First-principles data

CaNb$_2$O$_{21}$P$_6$ (No. 12) was studied in r²SCAN, where its density equals 2.83 g/cm3.

Within r²SCAN, barite-type BaSeO$_4$ is found to have a density of 4.90 g/cm3.